When interfacial B at coincident Mo(110)/w-AlN(000-1) (N-terminated) (one solute atom per 0.84 nm², matched at 6:5 surface cells, rotated by 19.5°, AlN strained by 1.4% and -0.6%) is calculated with DFT (r2SCAN) (remark: not checked against measurements; an idealized interface, with no sites tried inside the AlN), the EFS^seg, bulk Mo interstitial site to Mo fracture surface (negative if bound) is -1.73 eV.
When interfacial B in Mo(110)/bcc Ta(110) matched in a coincidence cell (one solute atom per 0.63 nm², matched at 9:8 surface cells, rotated by 19.5°, Ta strained by 1.1% and 1.1%) is calculated with DFT (r2SCAN) (remark: not checked against measurements; an idealized interface, with no sites tried inside the Ta; an atom of the conductor has entered the other material), the EFS^seg, bulk Mo interstitial site to Mo fracture surface (negative if bound) is -2.61 eV.